DFT results

formula	symmetry	system	expt.	functional	remark	result
AgCuIn	R3m	-	-	DFT (PBE)	-	average vF 10.81 10⁵ m/s
NiAs-type MnSb	P63/mmc	-	ordered moment 3.3 μB (powder, for Mn, 293 K, form factor extrapolated to H = 0, neutron diffraction)	revPBE	not the ground state	density of states N(E) averaged over approximately EF ± 0.2 eV 0.940 states/eV per atom; average vF 3.759 10⁵ m/s; highest spin moment of any atom 3.215 Bohr magnetons
TiNbN2	P4/mmm	-	-	DFT (PBEsol)	-	a-axis length 3.045 Å; cell parameter along the c axis 4.291 Å; calculated density 7.045 g cm⁻³; mean nearest-neighbour distance 2.145 Å; shortest center-to-vertex distance in the Ti coordination polyhedron 2.145 Å; maximum first-shell Ti–neighbour separation r_max 2.153 Å
pyrochlore Cd2Ta2O7	-	+1.5% isotropic strain within the (001) plane	-	DFT (PBEsol)	doubtful	energy difference ΔE with respect to the unstrained lattice 4.800 meV per atom